First-principles data

[PBEsol] trimethylsilylated α-cristobalite SiO2(101) (2.4 OSiMe3/nm², 2.4 OH/nm²), band of the symmetric C-H stretch of CH3 bonded to Si (5 modes per cell) at the reacting site after the step O-H* + SiMe3(NMe2) → O-SiMe3* + HNMe2, 1.6 nm² per periodic cell (remark: not checked against measurements; one of several forms of this termination; the product may have lower forms; rough, from few k-points): IR band intensity per simulation cell (sum over both field directions parallel to the surface) = 9.5 km/mol